DFT results

Calculations on SnTaSbO₆ (C2) with r2SCAN meta-GGA yield a mean electronic dielectric constant ε∞ of 5.164 and a zero-frequency electronic refractive index (directional average) of 2.272.

Calculations on Mg₂SnGeAs₂P₂ (C2) with DFT (PBEsol) (remark: doubtful) yield a mean electronic dielectric constant ε∞ of 10.77 and a zero-frequency electronic refractive index (directional average) of 3.282.

Calculations on Be₂Zn₄S₂TeSe₃ (C2) with r2SCAN+D3(BJ) yield a mean electronic dielectric constant ε∞ of 6.149 and a zero-frequency electronic refractive index (directional average) of 2.480.

With DFT-LDA, we obtain for Hf₂SnGeO₈ (I4̄m2) a mean electronic dielectric constant ε∞ of 4.498, a zero-frequency electronic refractive index (directional average) of 2.121 and a birefringence Δn (ne − no) of 0.149.

Calculations on Li₂ZrGeN₂O₂ (Pmm2) with r2SCAN+D3(BJ) yield a mean electronic dielectric constant ε∞ of 5.848 and a zero-frequency electronic refractive index (directional average) of 2.418.

With DFT (PBEsol), we obtain for K₃Na₆AsP₂ (Immm) (remark: doubtful) a mean electronic dielectric constant ε∞ of 7.426 and a zero-frequency electronic refractive index (directional average) of 2.725.

Calculations on CaGa₂SiN₄ (I4̄2m) with AM05 yield a mean electronic dielectric constant ε∞ of 5.755, a zero-frequency electronic refractive index (directional average) of 2.399 and a birefringence Δn (ne − no) of -0.040.

With DFT (PBEsol), we obtain for Na3AgBr3I (Cm) a mean electronic dielectric constant ε∞ of 2.863 and a zero-frequency electronic refractive index (directional average) of 1.692.